{"compound": "wurtzite-type ZnO containing Ga at 4.17% of cation sites and charge-balancing cation vacancies at 2.08% of cation sites", "system": "zero external stress, random alloy modelled by one Zn₄₅Ga₂O₄₈ SQS, no domain walls", "method": "r²SCAN+rVV10", "clamped-ion piezoelectric constant e33 [C/m²]": -0.66, "internal-strain part of the piezoelectric constant e33 [C/m²]": 1.97, "clamped-ion elastic constant C33 [GPa]": 310}